DFT results

| formula | space group | theory | ρ [g/cm3] | E_compound − E_competing phases [meV/atom] | cohesive energy [eV per atom] |
|---|---|---|---|---|---|
| Fe4CaBaO8 | #162 | DFT (PBE) | 4.47 | -58 | 5.34 |